First-principles data

| crystal | symmetry | system | method | result |
|---|---|---|---|---|
| TiNbMo₂Al₁₂ intermetallic | I4/mmm | - | r2SCAN | unit cell dimension a 5.378 Å; c-axis lattice parameter 16.85 Å |
| MgSn₂As₂ (magnesium tin arsenide) | - | (112̄0) thin film, ≈8-Å-thick layer, indices in the ordered crystal's lattice basis | PBEsol | unit cell dimension a 6.994 Å; b lattice parameter 8.689 Å; mean nearest-neighbor separation 2.680 Å; distance between the outermost atomic planes 6.315 Å |
| LaNi₄Cu intermetallic | F4̄3m | Co incorporated on the Cu sublattice (Co_Cu), 1 in every 4 substituted | PBEsol | unit cell dimension a 6.898 Å; average nearest-neighbor distance at the 16-coordinate dopant site 2.881 Å; change in average atomic volume -0.107 % |
| ordered Hf₀.₅Ti₀.₅S₀.₂₅Se₁.₇₅ | P3m1 | - | r2SCAN+D3(BJ) | unit cell dimension a 3.639 Å; c-axis lattice parameter 24.28 Å |